With HSE06 hybrid DFT, we obtain for Cr substituting for Ge in cristobalite-like GeSe2 (#122) a nearest-neighbour distance dNN of Cr (neighbour: Se), charge +1 of 2.30 Å, a distance of the Cr atom from the lattice site, charge +1 of 0.01 Å, a nearest-neighbour distance dNN of Cr (neighbour: Se), charge 0 of 2.33 Å, a distance of the Cr atom from the lattice site, charge 0 of 0.01 Å, a nearest-neighbour distance dNN of Cr (neighbour: Se), charge -1 of 2.39 Å and a distance of the Cr atom from the lattice site, charge -1 of 0.22 Å.